{"formula": "orthorhombic AlAsO₄ (aluminum arsenate)", "sg": "No. 65", "case": "wavelength: 589", "xc": "HSE06 with independent particles, at 589 nm", "sub-direct-gap refractive index at 589 nm calculated with the HSE06 hybrid functional": 1.87, "birefringence Δn at 589 nm from the HSE06 band structure (for a photon energy below the direct gap)": 0.092}
{"formula": "orthorhombic HfPbS₃", "sg": "No. 63", "case": "wavelength: 589", "xc": "HSE06 with independent particles, at 589 nm", "sub-direct-gap refractive index at 589 nm calculated with the HSE06 hybrid functional": 3.24, "birefringence Δn at 589 nm from the HSE06 band structure (for a photon energy below the direct gap)": 0.150}
{"formula": "CdI2-type nickel dioxide", "case": "wavelength: 589", "xc": "HSE06 with independent particles, at 589 nm", "sub-direct-gap refractive index at 589 nm calculated with the HSE06 hybrid functional": 3.14, "birefringence Δn at 589 nm from the HSE06 band structure (for a photon energy below the direct gap)": 0.673}